Computed values

transition-state theory on optB88-vdW//r2SCAN+rVV10 gives the reaction Hf(NMe2)4 → Hf(NMe2)3* + NMe2* (Hf(NMe2)4 = tetrakis(dimethylamido)hafnium) on W(110)-(2×1)-O (0.5 ML, threefold hollow sites) (A = 1.13 nm², P = 10 Pa) (remark: r2SCAN+rVV10 missed its lab check on sticking probabilities; no saddle was found; the adsorbed molecule has a nearly broken bond) a log10 of forward reaction events per site per second at 250 °C, disregarding the reverse reaction of 4.1. transition-state theory on optB88-vdW//r2SCAN+rVV10 gives the reaction MoCl5 → MoCl4* + Cl* at a full inhibitor layer of aniline (bound by aniline → C6H6N* + H*; 1.4 per nm²), less one molecule per cell, on dehydrated amorphous SiO2 with 1.4 free OH groups per nm² and strained, exposed Si atoms (A = 1.45 nm², P = 10 Pa) (remark: not checked against measurements; one patch of a glass that a learned potential made; the slab has a lower form; with estimated vibrations) a log10 of forward reaction events per site per second at 400 °C, disregarding the reverse reaction of 4.1. transition-state theory on rev-vdW-DF2//r2SCAN+rVV10 gives the reaction MoCl5 → MoCl4* + Cl* at a full inhibitor layer of imidazole (bound by imidazole → C3H3N2* + ½ H2; 5.9 per nm²), less one molecule per cell, on bare Mo(110) slab (A = 1.54 nm², P = 10 Pa) (remark: not checked against measurements; each molecule is taken to wait as the bound ion; the adsorbed precursor is ionized, so this holds only at about one per cell; with estimated vibrations) a log10 of forward reaction events per site per second at 400 °C, disregarding the reverse reaction of 4.1. transition-state theory on optB88-vdW//r2SCAN+rVV10 predicts that the reaction Ru(tmm)(CO)3 → Ru(tmm)(CO)2* + CO* (Ru(tmm)(CO)3 = tricarbonyl(trimethylenemethane)ruthenium) at a full inhibitor layer of trimethoxy(propyl)silane (bound by Si(nPr)(OMe)3 → SiC5H13O2* + CH3O*; 1.7 per nm²) on pristine (100) surface of TiN (A = 1.78 nm², P = 10 Pa) (remark: not checked against measurements; its electronic state is in doubt; no saddle was found; the products lie above the transition state; with estimated vibrations) has a log10 of forward reaction events per site per second at 250 °C, disregarding the reverse reaction of -0.9. transition-state theory on rev-vdW-DF2//r2SCAN+rVV10 predicts that the reaction HfCl4 → HfCl3* + Cl* at a full inhibitor layer of bis(dimethylamino)dimethylsilane (bound by SiMe2(NMe2)2 → SiC4H12N* + C2H6N*; 1.3 per nm²), less one molecule per cell, on bare C54-TiSi2(001) (1.57 nm² cell, gas at 10 Pa) (remark: not checked against measurements; its electronic state is in doubt; no saddle was found; the products lie above the transition state; the slab has a lower form; with estimated vibrations) has a log10 of forward reaction events per site per second at 250 °C, disregarding the reverse reaction of 4.1. transition-state theory on rev-vdW-DF2//r2SCAN+rVV10 predicts that the reaction AlMe3 → AlMe2* + Me* (AlMe3 = trimethylaluminium) on bare Co(0001) slab (A = 0.84 nm², P = 10 Pa) (remark: this method missed its lab check on sticking probabilities; a lower, reacted state exists; no saddle was found; the adsorbed molecule has a nearly broken bond) has a log10 of forward reaction events per site per second at 250 °C, disregarding the reverse reaction of 4.4. transition-state theory on rev-vdW-DF2//r2SCAN+rVV10 predicts that the reaction BuPO3H2 → PC4H11O3(H)* (in which the surface's O-H bond parts, with what it took from the surface in brackets; BuPO3H2 = butylphosphonic acid) on amorphous WO3 with 4.1 OH/nm² (model of the native oxide on W) (A = 1.46 nm², P = 10 Pa) (remark: this method missed its lab check on sticking probabilities; no saddle was found; one patch of a glass that a learned potential made) has a log10 of forward reaction events per site per second at 250 °C, disregarding the reverse reaction of 4.3. transition-state theory on r2SCAN+rVV10 gives the reaction Ru(tmm)(CO)3 → Ru(tmm)(CO)2* + CO* (Ru(tmm)(CO)3 = tricarbonyl(trimethylenemethane)ruthenium) at a full inhibitor layer of (dimethylamino)trimethylsilane (bound by SiMe3(NMe2) → SiC5H14N* + ½ H2; 1.9 per nm²), less one molecule per cell, on bare Ru(0001) slab (A = 1.57 nm², P = 10 Pa) (remark: not checked against measurements; no saddle was found; the products lie above the transition state; with estimated vibrations) a log10 of forward reaction events per site per second at 250 °C, disregarding the reverse reaction of 4.2. transition-state theory on r2SCAN+rVV10 gives the reaction Mo(C6H6)2 → C12H11Mo* + H* (by C-H scission) on Cu2O(100) with a bridging OH density of 5.6 nm⁻², as a model of the native oxide on Cu (A = 1.43 nm², P = 10 Pa) (remark: this method missed its lab check on sticking probabilities; a lower path may exist; a structure isn't fully relaxed) a log10 of forward reaction events per site per second at 250 °C, disregarding the reverse reaction of -5.4. transition-state theory on r2SCAN+rVV10 predicts that the reaction Ru(EtCp)(NC4H4) → RuC11H13N(H)* (in which the surface's O-H bond parts, with what it took from the surface in brackets; Ru(EtCp)(NC4H4) = (ethylcyclopentadienyl)(pyrrolyl)ruthenium) on amorphous MoO3 with 4.1 OH per nm² (a model of molybdenum's native oxide) (1.46 nm² cell, gas at 10 Pa) (remark: this method missed its lab check on sticking probabilities; a higher saddle may lie on the way; no saddle was found; one patch of a glass that a learned potential made) has a log10 of forward reaction events per site per second at 250 °C, disregarding the reverse reaction of 4.2.